Computed values

- intermetallic Ru$_2$CuNi (Pmm2): rSCAN (remark: doubtful: it includes the strain energy of another functional's geometry) formation energy per atom 0.1 eV per atom
- ordered In$_{0.6}$Al$_{0.4}$As$_{0.2}$Sb$_{0.8}$ (R3m): DFT (LDA) formation energy per atom -0.1 eV per atom